[HSE06] monoclinic HfO2 in P21/c, C on O's site next to La on Hf's site, on the O site with 4 Hf neighbours at a mean 2.20 Å, net spin 1 μB at charge 0 and 0 μB at charge -1: ε(0/-) − Ev = 3.24 eV, Ec − ε(0/-) = 2.48 eV
[r2SCAN] 4H-carborundum in P6₃mc, #186, complex of chlorine on the carbon site and interstitial nitrogen, minimum-energy configuration at every charge state (remark: its two charges lie on unlike sites or axes; one charge would lose its carrier to a band; not checked against measurements): ε(0/-) − Ev = 2.96 eV, rate of change with pressure of ET − EV for the (0/-1) level = 6 meV/GPa, shift per unit pressure of the (0/-1) trap depth measured from the conduction band edge, EC − ET = -4 meV/GPa
[HSE06] orthorhombic silicon carbodiimide nitride (Si₂CN₄) in Aea2, #41, molybdenum on the silicon site (remark: less sure for a partly filled d or f shell; the host's gap may be too narrow): ε(2+/+) − Ev = 0.80 eV, Ec − ε(2+/+) = 4.98 eV, ε(+/0) − Ev = 2.01 eV, Ec − ε(+/0) = 3.77 eV, ε(0/-) − Ev = 3.73 eV, Ec − ε(0/-) = 2.05 eV
[DD-r2SCAN] α-Al2O3 in R-3c, Y on Al's site next to Y on Al's site, in its lowest form at each charge (remark: not checked against measurements): ε(0/-) − Ev = 9.15 eV, rate of change with pressure of ET − EV for the (0/-1) level = 21 meV/GPa, shift per unit pressure of the (0/-1) trap depth measured from the conduction band edge, EC − ET = 29 meV/GPa
[DD-r2SCAN] diamond cubic Si in Fd-3m, C on Si's site next to interstitial N, net spin 1 μB at charge 0 and 0 μB at charge -1: ε(0/-) − Ev = 0.98 eV, Ec − ε(0/-) = 0.17 eV
[HISS] 2H-tungsten(IV) selenide, interstitial hydrogen, spin magnetic moments of 0 and 1 μB in charge states +1 and 0, respectively (remark: this method missed its lab check): ε(+/0) − Ev = 1.09 eV, Ec − ε(+/0) = 0.44 eV